When monoclinic La4SeS3Cl4 [Pm, #6] is calculated with GW (G0W0@HSE06), the theoretical band gap is 3.0 eV.